Calculated properties

compound; space group; system; functional; remark; result
cubic Ge; Fd-3m, cubic; As substituting for Ge at the Lomer dislocation, Burgers vector 1/2⟨110⟩, line along ⟨110⟩, glide plane (001), core structure: 5/7 ring, one defect per 16.1 Å of line; dielectric-dependent r2SCAN hybrid on r2SCAN geometries; "the same calculation in r2SCAN missed its lab check in Si; an electronic state is unsure; the crystal between the cell's cores is strongly sheared"; defect–dislocation binding energy for q = +1, positive for attraction 0.45 eV
3C-SiC; F-43m; B on Si's site next to P on Si's site, 3C polytype, charge 0, Cs symmetry, atom: the defect's B, with 4 C as neighbours; r2SCAN; -; "largest wavenumber from the one-atom partial Hessian (rest of the lattice frozen) 634 cm-1; ν̃_E (intermediate-stiffness axis, all other atoms fixed) 628 cm-1; Einstein wavenumber along the softest principal axis (all other atoms fixed) 575 cm-1"
Ta* on Al-terminated Al3Ta(110) with I preadsorbed at a coverage of 2.9 nm⁻²; -; slab cell with a surface area of 1.4 nm²; rev-vdW-DF2; "this method missed its lab check on clean surfaces; an adsorbed state may be short-lived"; "formation energy against Ta(s) 0.84 eV; coverage-induced change in adsorption energy from the clean surface (positive if weaker) -1.36 eV"
a-GaZnO (Ga:Zn = 1:1); -; "Ga atom (bonded to 4 O; 2.83 Å from the defect) at interstitial H (charge -1; as H on metal; nearest metals Zn at 1.6 Å, Zn at 2.2 Å, Zn at 2.4 Å, Zn at 2.8 Å and Ga at 2.8 Å)"; r2SCAN; "such values missed their lab check; a learned potential made the glass; usually not the lowest form at this charge; includes a lasting rearrangement of the glass"; "⁷¹Ga C_Q 18.6 MHz; asymmetry parameter η of the electric field gradient tensor 0.70"
N vacancy complexed with added chlorine near the interface of a Si3N4 film with its Si(001) substrate; -; 0.1 Å from interface 1 on the Si side; r2SCAN; "one site in one model; shallow levels aren't counted; the defect moves or rebonds away from this site; includes a wider rearrangement of the stack"; stable charge q for EV ≤ EF ≤ EC of Si 0.00 e
beta-Ga2O3; C2/m; Fe on Ga's site next to Hf on Ga's site, charge +1, spin 5/2, on the Ga site with 6 O at a mean 2.00 Å and the Ga site with 6 O at a mean 2.00 Å, about C1 symmetry, nucleus: Ga with 4 O at 1.83 to 1.86 Å, 3.29 Å from the atom with the most spin; r2SCAN on HSE06 geometries; -; "⁶⁹Ga nuclear quadrupole coupling eQV_zz/h 13.3 MHz; N↑ − N↓ in the atom's Voronoi cell 0.007 electrons"
CuAu-type In0.5Ga0.5As; -; H-S pair (H_i–S_As), In and Ga in alternate (001) planes (the real alloy is mostly random), charge 0, Cs symmetry, local vibrational mode: the 3rd highest of 5, a bend or wag of H across its bond to Ga; r2SCAN; -; "fractional contribution of the defect's hydrogen atom to the kinetic energy of the mode 0.99; polar angle θ of the displacement relative to c (defect H) 40 degrees"
gaseous butylamine (BuNH2); -; "C atom (bonded to 2 H and 2 C; C-C 1.52 Å), isolated molecule"; CCSD(T) with a fixed core hole on r2SCAN+rVV10 geometries; -; C 1s core-level shift with respect to C bound to 4 H atoms in gaseous CH4 -0.28 eV
bare Pt(111); -; "surface Pt atom (bonded to 9 Pt, and to C of the adsorbate; 0.2 Å above the adsorbate-free surface's top heavy atom; one of 2 alike) beside intact adsorbed C2H4, coverage 0.94 per nm²"; r2SCAN+rVV10; -; "lower end of the Pt–Pt bond-length range 2.73 Å; max. Pt-Pt bond distance 2.90 Å; r(Pt_surf–C_ads) 2.09 Å"
the reaction CH3OH* → CH2OH* + H* on Mo(321) precovered with 3.0 (CH3)3CN per nm²; -; 1.67 nm² cell; RPBE//rev-vdW-DF2; "the layer has a lower arrangement that the search missed; the layer rearranges into a higher form than its reference, and a lower one may exist; the search may have missed a lower arrangement of the layer; the clean surface's cell may differ in width"; coverage-induced shift of the transition-state energy from its clean-surface value, both relative to the gas phase 0.96 eV
tetragonal HfSiO4; I41/amd, tetragonal; Fe incorporated on the Hf sublattice (Fe_Hf), charge -1, spin 5/2, about D2d symmetry, nucleus: Fe with 8 O at 2.07 to 2.32 Å, part of the defect and with the most spin; PBEsol on HSE06 geometries; -; N↑ − N↓ in the atom's Voronoi cell 4.115 electrons
amorphous SiO2 with 1.4 free OH per nm²; -; reaction Si* + 2 Ga(CH3)3(g) → [2 Ga in Si's place, with 2 CH3 adsorbed]* + Si(CH3)4(g) at a top Si atom (originally bonded to 4 O), 1.45 nm² cell; ωB97M-V//r2SCAN+rVV10; "not checked against measurements; a state may be metastable; another Si also takes a fifth neighbour, which the equation doesn't show; one patch of a glass that a learned potential made; the site is in a strained three-membered ring; the surface is metastable, as it has a lower form"; reaction energy for the conversion step -1.69 eV
amorphous In-Ga-Zn oxide (In:Ga:Zn = 1:3:6); -; "Zn atom (with a share of the trapped electrons; neighbours O at 1.97, 2.08 and 2.12 Å; nearest metal In at 2.59 Å; 4.32 Å from the defect) at interstitial H (charge -1; as a hydroxyl; nearest metals Zn at 2.4 Å, Zn at 2.4 Å, Ga at 2.6 Å, In at 2.7 Å and Ga at 3.0 Å)"; r2SCAN; "not checked against measurements; a learned potential made the glass; metals trap two of the electrons, and in HSE06 such forms are almost never as stable as charge +1; includes a lasting rearrangement of the glass; without the cell's charged background, about 0.2 eV higher per unit of positive charge; with the core hole its sign may differ"; "initial-state Zn 1s binding energy relative to the average for zinc in the defect-free film 0.42 eV; initial-state zinc 1s core-electron binding energy minus that of the same atom without the defect 0.45 eV"
wurtzite GaN; P63mc, hexagonal; N-B pair (N_i–B_Ga), charge 0, Cs symmetry, local vibrational mode: the 2nd highest of 10, shared by the defect's N and B; r2SCAN; -; "harmonic frequency 957 cm-1; harmonic LVM frequency (defect nitrogen as ¹⁵N instead of ¹⁴N) 952 cm-1; harmonic vibrational frequency with the defect's ¹¹B replaced by ¹⁰B 984 cm-1; harmonic frequency with ¹⁵N substituted for ¹⁴N at an N site 1.36 Å from the defect N atom 952 cm-1"
second transition state in the aqueous oxidation of the Si-H bond of Si(GeH3)3-H (a cluster model of SiGe) by ClO⁻; -; "3 further explicit waters, etchant at 1 mol/L, multistep oxidation; at this point: H-O forms, Si-H breaks and O-Cl breaks"; B3LYP-D4/C-PCM; -; "Si–H_LG distance (LG: leaving group) 1.557 Å; imaginary frequency (absolute value) 423 cm-1"
cubic HfN; Fm-3m, cubic; K diffusion via vacancies, replacing hafnium, with a hafnium-site vacancy as its partner; r2SCAN; -; "QTAIM charge of K in the ground-state configuration 0.60 e; K magnetic moment in the lowest-energy configuration 0 μ_B; defect-induced volume change upon relaxation, lowest-energy state 3.9 Å³; closest K-N contact in the lowest-energy structure 2.42 Å"
hexagonal TiB2; P6/mmm, hexagonal; Re in solid solution, chemical-potential range limited by precipitation of the pure elements or by vacancies forming spontaneously, without other compounds as competing phases; PBEsol on r2SCAN geometries; "the same calculation in r2SCAN missed its lab check; may not be converged with the cell's size; this route is in doubt"; "activation energy for Ti-vacancy-mediated diffusion at equilibrium under Ti-rich conditions, referenced to the most stable site 12.10 eV; equilibrium activation energy Q for diffusion via Ti vacancies in the B-rich limit, measured from its lowest-energy site 8.72 eV"
gas-phase ligand exchange Pt(CH3)3Cp + Al(CH3)3 → Pt(CH3)4 + Al(CH3)2Cp; -; -; transition-state theory with Eckart tunneling on PW6B95-D3(BJ)//ωB97X-D3(BJ); not checked against measurements; "log10 k_HPL at 100 °C (k in cm³/molecule/s) -25.8; log10 k_HPL at 200 °C (k in cm³/molecule/s) -22.2; log10 k_HPL at 300 °C (k in cm³/molecule/s) -20.4; log10 k_HPL at 400 °C (k in cm³/molecule/s) -19.5"
a-InGaO (In:Ga = 2:1); -; "O atom (bonded to 3 In and 1 Ga; 3.39 Å from the defect) at an O vacancy holding one H (charge +1; as H on metal; the missing O was bonded to 1 In and 2 Ga; nearest metals In at 1.6 Å, Ga at 1.9 Å, Ga at 3.2 Å, In at 3.2 Å and Ga at 3.3 Å)"; r2SCAN; "not checked against measurements; a learned potential made the glass; includes a lasting rearrangement of the glass; without the cell's charged background, about 0.2 eV higher per unit of positive charge; with the core hole its sign may differ"; "initial-state O 1s binding energy relative to the average for oxygen in the defect-free film 0.05 eV; initial-state oxygen 1s core-electron binding energy minus that of the same atom without the defect -0.32 eV"
Si-Br cleavage reaction between the HF2⁻ anion and halogen-etched silicon in aqueous media (cluster model: Si(SiH3)3-Br); -; 1 M etchant, no further explicit water, associative path; DLPNO-CCSD(T)/CBS//B3LYP-D4 plus ωB97M-V/SMD solvation; "this method missed its lab check; the change with temperature is unreliable; rough, as its top isn't a saddle; with so few waters the barrier may be far off"; decadic logarithm of the Eyring–Polanyi rate per bond in s⁻¹ at 80 °C with etchant at 1 mol dm⁻³ 7.8
Zn2SnO4 (P4122) with Zr on 12.5% of the Zn sites (3.1×10²¹ cm⁻³); -; periodic array of neutral dopants, site beside 4 O, at the undoped r2SCAN lattice, site symmetry 1, no spin-orbit coupling; LAK on r2SCAN geometries; "not checked against measurements; the host is distorted throughout the cell; another form is close in energy, and other methods may prefer it"; "average energy of the resonant Zr d level in the conduction band (VBM = 0) 5.68 eV; bottom of the Zr d level in the conduction band, measured from the valence band maximum 4.22 eV; upper edge of the Zr d level in the conduction band relative to the VBM 8.62 eV; occupancy of the Zr d level in the conduction band 0.0 %; degree of localisation on Zr of the Zr d level in the conduction band 47 %"
the reaction CH3CH2I* → C2H5* + I* on Rh(111) precovered with 9.9 CO per nm²; -; 1.01 nm² cell; optB88-vdW//rev-vdW-DF2; not checked against measurements; reaction energy relative to isolated adsorbed species, without coadsorbate interactions -0.10 eV
InGaZnO4 (R3m) containing 1.4×10²¹ cm⁻³ of Nb_Zn defects (11.1% of Zn sites); -; crystalline, Ga and Zn in distinct layers, ordered neutral dopants, lattice constants fixed at pristine r2SCAN values, SOC neglected; HSE06 on r2SCAN geometries; "not checked against measurements; unreliable, as the coarse k-mesh may polarize the carriers falsely; its carriers are neither clearly free nor bound"; "valence band edge spin splitting (minority minus majority) 0.006 eV; CBM spin splitting (minority − majority) 0.028 eV"
amorphous InGaZnO4; -; "O atom (bonded to 1 Ga and 3 Zn; 2.44 Å from the defect) at an O vacancy with one H 3.5 Å away (charge -1; as H on metal; the missing O was bonded to 3 In and 1 Zn; the metals nearest to the vacant site are Zn at 1.5 Å, Zn at 1.7 Å, Zn at 1.8 Å, Zn at 2.4 Å and Zn at 3.2 Å)"; r2SCAN; "such values missed their lab check; a learned potential made the glass; metals trap two of the electrons, and in HSE06 such forms are almost never as stable as charge +1; includes a lasting rearrangement of the glass"; "¹⁷O NMR quadrupolar coupling parameter C_Q 3.30 MHz; asymmetry parameter η of the electric field gradient tensor 0.69"
m-ZrO2; -; S incorporated on the O sublattice (S_O), charge +3, spin 1/2, on the O site with 3 Zr at a mean 2.09 Å, about C1 symmetry, nucleus: O with 3 Zr at 2.11 to 2.27 Å and 1 S at 2.20 Å, 2.2 Å from the atom with the most spin; DD-PBE0 on HSE06 geometries; this charge is never the stable one; "isotropic ¹⁷O HFCC -27.2 MHz; electron–nuclear dipolar coupling constant T for ¹⁷O (A∥ = A_iso + 2T) -20.9 MHz; quadrupolar coupling constant χ of oxygen-17 -3.27 MHz; N↑ − N↓ in the atom's Voronoi cell 0.126 electrons"
CH3CH2I* → CH3CHI* + H* on Ru(0001) at a TMM precoverage of 2.9 nm⁻²; -; 1.02 nm² cell, tmm: trimethylenemethane; harmonic transition-state theory on RPBE//rev-vdW-DF2; further bonds break past the saddle; "base-10 logarithm of the per-site reverse rate constant in s⁻¹ at 300 °C and unit coverages 5.5; log10 γ (reaction probability per gas-phase collision with the surface, no blocking by the layer, 300 °C) -31.3"
bare Al(111); -; ordered monolayer of the thiol C11H25NS (R-SH → RS* + ½ H2, R = 11-aminoundecyl); BEEF-vdW on rev-vdW-DF2 geometries; "not checked against measurements; a thicker slab binds a little more weakly; a small difference, which magnifies errors"; "incremental reaction energy per added molecule (3.63 → 4.15 nm⁻², negative if exothermic) -0.9 eV; incremental reaction energy per added molecule (4.15 → 4.84 nm⁻², negative if exothermic) -0.8 eV"
clean (110)-oriented InAs surface; -; "Cl atom (in Cl3Hf; bonded to Hf; Cl-Hf 2.29 Å) of the adsorbed product of the step HfCl4 → HfCl3* + Cl*, at a coverage of 0.64/nm²"; HSE06 ΔSCF on r2SCAN+rVV10 geometries; "not checked against measurements; the product may have lower forms"; Cl 2p3/2 binding energy shift relative to Cl bonded to Hf in gas-phase HfCl4 -1.61 eV
Ruddlesden-Popper phase Sr4Zr3O10; -; (001) film biaxially strained by -2%, P21/c structure, indexed on the parent RP cell with a ≤ b, single domain, clamped at constant strain, 0 K; LDA; "not checked against measurements; the Ruddlesden-Popper cell can't hold tilts that may lower it"; "ΔD/(ε0 ΔE) normal to the film between E = ±1 MV/cm 23.0; induced OOP polarization at a bias field of 1 MV/cm 1.95 μC/cm2; out-of-plane energy storage density at 1 MV/cm 0.97 J/cm³"
amorphous In-Ga-Zn oxide (In:Ga:Zn = 1:2:1); -; "In atom (bonded to 6 O; to 5 O without the defect; 2.70 Å from the defect) at interstitial H (charge -1; as a hydroxyl; nearest metals In at 2.5 Å, Zn at 2.6 Å, In at 2.7 Å, In at 2.7 Å and Zn at 2.8 Å)"; r2SCAN; "not checked against measurements; a learned potential made the glass; it may ionize in a larger cell; metals trap two of the electrons, and in HSE06 such forms are almost never as stable as charge +1; includes a lasting rearrangement of the glass; without the cell's charged background, about 0.2 eV higher per unit of positive charge; with the core hole its sign may differ"; "initial-state In 1s binding energy relative to the average for indium in the defect-free film -0.14 eV; initial-state indium 1s core-electron binding energy minus that of the same atom without the defect -0.10 eV"
amorphous 3:1:2 indium-gallium-zinc oxide; -; metal with a share of the trapped electrons at an O vacancy (charge 0); LAK on r2SCAN geometries; "such values missed their lab check; a learned potential made the glass; some sites include a lasting rearrangement of the glass"; "mean absolute ⁷¹Ga NQCC (C_Q) across 6 sites where that atom is Ga 15.6 MHz; lowest gallium-71 quadrupolar coupling magnitude C_Q across 6 sites where the atom is gallium 11.1 MHz; largest magnitude of the ⁷¹Ga quadrupole coupling constant C_Q over 6 sites where the metal is Ga 22.1 MHz; 1σ dispersion of the absolute quadrupole coupling constant C_Q of gallium-71 over 6 sites occupied by gallium 5.0 MHz"
BaF2; Fm-3m; fluorite-type structure, in shear on (001) along [100], other stresses relaxed; r2SCAN; on a k-mesh that may miss the band edges; "calculated band gap at 17.5% shear strain 7.23 eV; calculated band gap at 21% shear strain 7.15 eV; calculated band gap at 24.5% shear strain 7.06 eV; calculated band gap at 28% shear strain 6.98 eV"